Calculated properties

- I4/mmm WSi2(001) on P63/mmc InGaO3(10-12): r2SCAN+rVV10 with HSE06 band edges (remark: this method failed a lab check: a barrier's change between two metals on one substrate) electron barrier -0.72 eV, hole barrier 4.02 eV
- InN(11-20) [P63mc]/BP(111)B [F-43m]: r2SCAN+rVV10 work of separation 2.14 J/m², shortest distance across 1.29 Å, interface dipole -0.29 eV
- Ga2AsP(110) with a HfRh3 overlayer: r2SCAN with HSE06 band edges (remark: this method failed its lab check) electron barrier 0.92 eV, hole barrier 0.89 eV
- In0.25Ga0.75Sb/InAs0.8125Sb0.1875 on InAs(001): HSE06 + spin-orbit coupling electron barrier from the first layer into the second -0.760 eV, hole barrier from the first layer into the second 0.461 eV, calculated first layer's gap 0.411 eV, calculated second layer's gap 0.112 eV
- TaO2(100) [P42/mnm]/RbSmS2(10-14) [R-3m]: r2SCAN+rVV10 shortest distance across 2.26 Å, interface dipole 2.49 eV
- Pm-3m YPd3(110) on I41/amd CaCrO4(101): r2SCAN+rVV10 with HSE06 band edges (remark: this method failed a lab check: a barrier's change between two metals on one substrate) electron barrier 0.24 eV, hole barrier 3.32 eV
- HfO2/Sr3Ru interface: r2SCAN with HSE06 band edges (remark: a learned potential made the glass; doubtful) hole barrier 4.659 eV
- 4H-SiC(0001) with a HfNi2Ga overlayer: r2SCAN with HSE06 band edges (remark: this method failed its lab check) electron barrier 1.08 eV, hole barrier 2.06 eV